Calculated properties

Na3Sc3Ga2N6 (P-6), +0.8% biaxial strain in the (0001) plane by r²SCAN => lattice parameter a 6.958 Å, lattice parameter c 4.508 Å, mass density 3.754 g/cm³, ⟨d_NN⟩ 2.016 Å, shortest Ga nearest-neighbour distance 1.867 Å, maximum distance from Ga to its first-shell neighbors 1.914 Å